With HSE06, we obtain for N on O's site with added H near the interface of amorphous Al2O3 on amorphous InGaZnO4 (2.5 Å into the amorphous InGaZnO4 from interface 1) (remark: one site in one model; a metastable level; the glass itself may hold the carrier; this method missed its lab check) a +1/0 trap level above the valence band edge of amorphous InGaZnO₄ of 0.91 eV.
Calculations on O vacancy with added S near the amorphous SiO₂/amorphous InGaZnO₄ interface (model 2) (a-SiO₂ side of interface 1, d = 0.4 Å) with r2SCAN (remark: one site in one model; a metastable level in HSE06; includes a wider rearrangement of the stack; the same calculation in HSE06 missed its lab check) yield a +2/+1 trap level above the valence band edge of amorphous InGaZnO₄ of 0.41 eV and a +1/0 trap level above the valence band edge of amorphous InGaZnO₄ of 0.07 eV.